First-principles data

LDA run on zinc telluride (ZnTe) (space group No. 186), (0001) plane strained biaxially by +2% finished: E_strain = 6.800 meV atom⁻¹, avg. in-plane stress (+ = tension) = 1.898 GPa
PET-OMat-S (machine-learned potential) run on beta-silicon nitride (space group No. 176), (0001) plane strained biaxially by +0.75% finished: E_strain = 1.932 meV atom⁻¹, avg. in-plane stress (+ = tension) = 3.881 GPa
PET-OMat-S (machine-learned potential) run on L11 CuNi, (0001) plane strained biaxially by +2% finished: E_strain = 9.450 meV atom⁻¹, avg. in-plane stress (+ = tension) = 6.451 GPa
GFN1-xTB (tight binding) run on ordered CoGe0.25Si0.75 (space group No. 146), +2% strain applied along the [1-100] axis finished: E_strain = 2.638 meV atom⁻¹, longitudinal stress in uniaxial tension (+) or compression (−) = 3.559 GPa